* orthorhombic Tl₃Ca₇N₂ (Cmmm, orthorhombic): r²SCAN, with independent particles imaginary refractive index k of the film at 193 nm 1.23, n_film(193 nm) 1.03, absorber thickness for OD = 3 at λ = 193 nm 91 nm